Simulation summary

Crystal  Symmetry  System  Method  Remark  Result
Ge₆Si₅Ta  C222, no. 21  -  PET-OMat-S (machine-learned potential)  -  E_f 0.3 eV atom⁻¹
AuH₆NaRb₂  I4/mmm, no. 139  -  DFT (PBEsol)  -  bulk modulus 14 GPa
LuPt₅  P6/mmm, no. 191  -  vdW-DF-cx  -  E_f -0.6 eV atom⁻¹
Br₄C₆O₆Ru₂  C2/m, no. 12  +1.2% [100]/[010] shear strain  HSE06+D3  -  mean nearest-neighbor separation 1.536 angstrom; min. O–1NN distance 1.136 angstrom; d_max from O to its first coordination shell 1.138 angstrom
SrIr2P2  I4/mmm  -3% uniaxial strain along [110]  hybrid DFT (HSE06)  -  computed band gap 0.0 eV
BiS₂Sb₃Se₂Te₂  Pm, no. 6  -  GLLB-SC  -  computed band gap 0.5 eV
BaCo2H6  P6/mmm  -  PBEsol+SOC  -  magnetic moment per atom 0.3 μ_B/atom
ordered RbKZnSn₀.₅Si₀.₅  Amm2, no. 38  -  DFT (PBEsol)  -  hole conductivity effective mass (directional harmonic mean) 1.052 mₑ
CdCu₂S₄Sn  P1, no. 1  -  DFT (PBEsol)  -  atomic volume 21 Å³ per atom
Cd₂CuV  P4/mmm, no. 123  in the unit cell of VCuGa₂  PBEsol+DMFT  -  computed band gap 0.0 eV
CoFeHfSi  P4₂22, no. 93  -  DFT (PBEsol)  -  density ρ 10.54 g/cm³; mean nearest-neighbor separation 2.476 angstrom; lattice parameter a 5.926 angstrom; c-axis lattice parameter 5.767 angstrom; average distance from the Hf site to its first coordination shell 2.697 angstrom
C₂H₈IN  C2/m, no. 12  pressure: 4.5 GPa  HSE06+D3(BJ)  doubtful  hole conductivity effective mass (directional harmonic mean) 1.990 mₑ